* tetragonal NiBe7Sn8As16 (space group I-4): r²SCAN maximum on-site magnetic moment 0.84 μB, magnetisation μ0M 0.00 T, lowest energy among non-FM spin configurations, referenced to FM -95 meV per magnetic atom
* B2 FeCo: r2SCAN+rVV10 average energy of a set of vacancies 2.11 eV
* Nb2MoO8 (space group P1): HSE06 calculated minimum direct band gap 3.81 eV
* SrYAl3O7 (space group Cmm2): r²SCAN K0 119 GPa
* rhombohedral GdThBi2 (space group R-3m): r²SCAN crystallographic density Dx 10.06 g/cm^3, formation energy ΔEcp relative to the most competing phases 0 meV/atom, cohesive energy 4.56 eV/atom, electronic density of states at the Fermi level N(EF) 0.51 per eV per atom
* (100)-oriented cubic GaMo4Te4Se4 surface (space group F-43m): RPBE ΔE_H (RPBE) 0.38 eV
* Th4Ge3N2 (space group C2/m), (31-1) surface: r²SCAN specific surface energy 0.94 J/m^2
* orthorhombic NSF3 (space group Pnma): HSE06+D3 calculated minimum direct band gap 6.37 eV, crystallographic density Dx 2.19 g/cm^3, formation energy ΔEcp relative to the most competing phases 468 meV/atom
* triclinic Mg3InV16O36 (space group P1): HSE06 calculated bandgap 1.94 eV
* orthorhombic ZrMnSi2 (space group Immm), dilute As solute: r²SCAN dilute heat of solution of As -0.31 eV, solution enthalpy ΔH_sol of As at the solid solubility limit 0.54 eV, volume change per As solute atom 2.3 Å^3, change in heat of solution ΔH_sol on going from the elemental reference to saturation 0.85 eV
* (211)-oriented cubic Mg6TiO8 surface (space group Fm-3m): r²SCAN specific surface energy 2.05 J/m^2
* tetragonal perovskite strontium hafnate, K_Sr: the study of a defect (r2SCAN, against HSE06's band edges, with one trapped carrier's self-interaction removed) defect formation energy (DFE) with EF at the center of the band gap, under defect-favoring growth conditions -0.92 eV
* (150)-oriented orthorhombic CePtSi2 surface (space group Cmcm): r²SCAN specific surface energy 1.36 J/m^2
* hexagonal Hf4ZnN2 (space group P6_3/mmc): r²SCAN crystallographic density Dx 12.34 g/cm^3, formation energy ΔEcp relative to the most competing phases 70 meV/atom, cohesive energy 6.39 eV/atom, electronic density of states at the Fermi level N(EF) 0.49 per eV per atom
* (121)-oriented orthorhombic Zr3Cu4Si4 surface (space group Immm): r²SCAN work function φ 4.30 eV
* (10-11)-oriented rhombohedral Ta8Sn surface (space group R-3): r²SCAN (remark: on the Ta side of (10−11), next to Ta) ΔE‡_diss(H2O*, r²SCAN) 0.34 eV, r2SCAN saddle-point energy for H2O dissociation -0.737 eV, r2SCAN dissociative adsorption energy of H2O (adjacent fragments) -3.04 eV